Crystal & Symmetry & Case & Theory & Remark & Result \\
\hline
FeRh4Ge3 & P4/mmm & - & rev-vdW-DF2 & - & average DOS within approximately ±0.2 eV of the Fermi level 0.914 states/eV per atom; spin polarization P close to the Fermi level -38.57 %; maximum site-projected spin moment 2.950 Bohr magnetons \\
iron thiochromite & C2/m & - & OFR2 & - & average DOS within approximately ±0.2 eV of the Fermi level 0.683 states/eV per atom \\
TaCo2Ga & Fm-3m & -1.2% biaxial strain in the (001) plane & PBEsol+SOC & - & average DOS within approximately ±0.2 eV of the Fermi level 0.506 states/eV per atom; maximum site-projected spin moment 0.941 Bohr magnetons; largest magnitude of the atomic orbital moment μL 0.055 Bohr magnetons \\
ZrTiN2 & P4/mmm & - & OFR2 & - & average DOS within approximately ±0.2 eV of the Fermi level 0.423 states/eV per atom; average Fermi velocity 7.130 10⁵ m/s; total-energy difference E − E_P-6m2 -49.72 meV per atom \\
V5Mo & P-3m1 & ε_biax = +2.4% in the (0001) plane, all other strains zero & WC & - & average DOS within approximately ±0.2 eV of the Fermi level 1.513 states/eV per atom \\
TaZr2TiN4 & Pmm2 & - & DFT (PBEsol) & - & average DOS within approximately ±0.2 eV of the Fermi level 0.384 states/eV per atom; modulus of rigidity (Hill average) 156.5 GPa; Young's modulus E in the Hill approximation 398.1 GPa; VRH Poisson's ratio 0.272; polycrystalline longitudinal sound velocity 7.456 km s⁻¹; vt (polycrystal) 4.174 km s⁻¹ \\
Zr5Mo & Cmmm & - & r2SCAN meta-GGA & - & average DOS within approximately ±0.2 eV of the Fermi level 1.102 states/eV per atom \\
1T-silicon ditelluride & - & ε_[11-20] = +1%, uniaxial & rVV10 & doubtful & average DOS within approximately ±0.2 eV of the Fermi level 0.524 states/eV per atom \\
Ca2CuO3 & Immm & +1% biaxial strain in the (100) plane & HSE06 hybrid DFT & - & average DOS within approximately ±0.2 eV of the Fermi level 0.088 states/eV per atom; ΔE vs. the undeformed cell 2.815 meV per atom; average in-plane stress (tensile positive) 3.556 GPa \\
CdRhNiIn & F-43m & - & r2SCAN meta-GGA & - & average DOS within approximately ±0.2 eV of the Fermi level 0.590 states/eV per atom; average Fermi velocity 4.673 10⁵ m/s \\
Ni7Ag & Fm-3m & - & DFT (PBEsol) & doubtful & average DOS within approximately ±0.2 eV of the Fermi level 1.518 states/eV per atom \\
CoPtSe4 & P2/m & ε_[010] = +1.5%, uniaxial & SG4 & - & average DOS within approximately ±0.2 eV of the Fermi level 0.342 states/eV per atom \\
LaRh2B2O & I4/mmm & - & r2SCAN+SOC & - & average DOS within approximately ±0.2 eV of the Fermi level 0.337 states/eV per atom \\
TaVWRu & P4mm & - & DFT-LDA & - & average DOS within approximately ±0.2 eV of the Fermi level 0.515 states/eV per atom; average Fermi velocity 3.400 10⁵ m/s \\
TiRh3 & Pm-3m & - & HSE06 hybrid DFT & - & average DOS within approximately ±0.2 eV of the Fermi level 0.595 states/eV per atom; average Fermi velocity 5.543 10⁵ m/s \\
W2Si & I4/mcm & - & DFT (PBEsol) & - & average DOS within approximately ±0.2 eV of the Fermi level 0.591 states/eV per atom \\
Sc2RhZn & Fm-3m & - & DFT-LDA & - & average DOS within approximately ±0.2 eV of the Fermi level 0.630 states/eV per atom; average Fermi velocity 5.134 10⁵ m/s \\
BaRh2AsP & I4mm & - & DFT-LDA & - & average DOS within approximately ±0.2 eV of the Fermi level 0.619 states/eV per atom \\
Gd3ScO & Pm-3m & pressurized to 3 GPa & PBEsol+SOC & not the ground state & average DOS within approximately ±0.2 eV of the Fermi level 0.970 states/eV per atom; maximum site-projected spin moment 6.807 Bohr magnetons; largest magnitude of the atomic orbital moment μL 0.050 Bohr magnetons \\
Ru2GaAl & Fm-3m & - & HSE06 hybrid DFT & - & average DOS within approximately ±0.2 eV of the Fermi level 0.612 states/eV per atom; average Fermi velocity 6.906 10⁵ m/s \\
L12-ordered Pt3Cu & - & - & rSCAN & - & average DOS within approximately ±0.2 eV of the Fermi level 0.848 states/eV per atom; total-energy difference E − E_Cmmm 6.19 meV per atom \\
MnSn & P213 & - & DFT-LDA & - & average DOS within approximately ±0.2 eV of the Fermi level 0.960 states/eV per atom; spin polarization P close to the Fermi level -45.67 %; maximum site-projected spin moment 3.585 Bohr magnetons \\
Y4AsP2Te & Cmmm & - & DFT-LDA & - & average DOS within approximately ±0.2 eV of the Fermi level 0.227 states/eV per atom \\
PdPt5Fe2 & I4/mmm & - & r2SCAN+rVV10 & not the ground state & average DOS within approximately ±0.2 eV of the Fermi level 0.695 states/eV per atom; spin polarization P close to the Fermi level -29.97 %; maximum site-projected spin moment 3.559 Bohr magnetons \\